Sc3Al in P63/mmc; DFT (PBE); formation energy from the elements -0.27 eV per atom